Compound, System, Theory, Remark, Result
interstitial O near the interface of HfO2/SiO2 on Si0.5Ge0.5(001) strained to Si, "0.1 Å into the amorphous SiO2 from interface 1, the upper (001) face of Si0.5Ge0.5 against SiO2, bonded to 2 Si at charge 0, bonded to 2 Si at charge -2", TASK, one site in one model; shallow levels aren't counted; the defect moves or rebonds away from this site, charge state with the lowest formation energy at every Fermi level in the Si0.5Ge0.5 gap 0.00 e
sinoite (Si2ON2), fluorine-for-nitrogen substitution (F_N), hybrid DFT (HSE06), the host's gap may be too narrow, (2−/0) defect level above the top of the valence band 4.75 eV; (2−/0) defect level below the bottom of the conduction band 1.85 eV
F adatom on Al-terminated Ni2Al3(10-11), -, RPBE//rev-vdW-DF2, the same calculation in rev-vdW-DF2 missed its lab check on binding energies, "G_ads (harmonic), 10 Pa, 200 °C -4.54 eV; G_ads (harmonic), 10 Pa, 300 °C -4.33 eV; G_ads (harmonic), 10 Pa, 400 °C -4.12 eV"
m-ZrO2, "technetium-for-zirconium substitution (Tc_Zr), total magnetization (μB): 2 for q = +1, 3 for q = 0", hybrid DFT (HSE06), the host also self-traps holes; such energies were too low in their lab check, vertical emission energy for recombination of a valence band hole with the defect in charge state 0 0.65 eV; vertical hole photoionization energy of the defect in charge state +1 3.52 eV